Ti3PtBa4O12 [No. 156] by r2SCAN => nearest neighbours (Ti–O) 1.91 Å, nearest neighbours (Pt–O) 1.99 Å, nearest neighbours (Ba–O) 2.73 Å
Ir5Co3 [No. 65] by r2SCAN => nearest neighbours (Co–Ir) 2.59 Å, nearest neighbours (Ir–Ir) 2.64 Å